* monoclinic ZrO<sub>2</sub>, space group P21/c, doped with erbium (12.5% of cation sites) and containing 3.12% compensating oxygen vacancies, 0 GPa, Zr<sub>28</sub>Er<sub>4</sub>O<sub>62</sub> quasirandom supercell, single configuration: r2SCAN+rVV10 mean Bader charge of Er 2.21 e, mean Bader charge of Zr 2.67 e, mean Bader charge of O -1.35 e
* Hf<sub>0.5</sub>Zr<sub>0.5</sub>O<sub>2</sub> in the tetragonal P42/nmc structure with Er replacing 6.25% of the cations, charge-balanced by vacancies on 1.56% of the O sites, film constrained in plane to the (001) net of the polar phase, biaxially strained by -2%, own lowest-energy orientation, alloy modeled by one Hf<sub>15</sub>Zr<sub>15</sub>Er<sub>2</sub>O<sub>63</sub> SQS: r2SCAN+rVV10 mean Bader charge of Er 2.23 e, mean Bader charge of Hf 2.73 e, mean Bader charge of Zr 2.70 e, mean Bader charge of O -1.36 e